First-principles data

[PET-MAD-S 1.6 (machine-learned potential)] gallium aluminum phosphide (Ga₂AlP₃) (#119), under biaxial strain of +2% in the (110) plane: volume per atom = 20.8 Å³ per atom
[DFT (PBE)] ordered Ga₀.₅Al₀.₅Sb (#156): incompressibility = 47 GPa